formula; symmetry; case; functional; result
ZrGa2-type TiAl₂; -; +2.25% uniaxial strain along [001]; MEAM (force field); "strain energy 3.165 meV atom⁻¹; uniaxial normal stress (compression negative) 2.819 GPa"
CoFe; Amm2; +2.4% biaxial strain in the (100) plane; EAM (force field); "strain energy 13.12 meV atom⁻¹; mean biaxial stress (tension positive) 7.274 GPa"
ordered Ge₀.₂₅Si₀.₇₅; P3m1; +1.6% uniaxial strain along [0001], other dimensions held; DFT-PBEsol; "strain energy 3.164 meV atom⁻¹; uniaxial normal stress (compression negative) 3.076 GPa"
Al1 Mg1; P2/m; -0.5% uniaxial strain along [001]; SevenNet-0 (machine-learned potential); "strain energy 0.038 meV atom⁻¹; uniaxial normal stress (compression negative) -0.123 GPa"
Na6PBi; R-3m; +2.4% biaxial strain in the (0001) plane; SevenNet-0 (machine-learned potential); "strain energy 4.223 meV atom⁻¹; mean biaxial stress (tension positive) 1.071 GPa"
Mo2 S8 W1 Zr1; Pmm2; -2% uniaxial strain along [100]; optB88-vdW; "strain energy 4.343 meV atom⁻¹; uniaxial normal stress (compression negative) -3.747 GPa"
Co2 Fe1 Mn1 Ni4; Pmm2; +3% shear strain between [010] and [001]; PET-OMat-S (machine-learned potential); "strain energy 4.086 meV atom⁻¹; τ_shear 3.934 GPa"
cubic perovskite BaTiO₃; -; +1.2% biaxial strain in the (001) plane; CHGNet 0.3.0 (machine-learned potential); "strain energy 3.141 meV atom⁻¹; mean biaxial stress (tension positive) 3.072 GPa"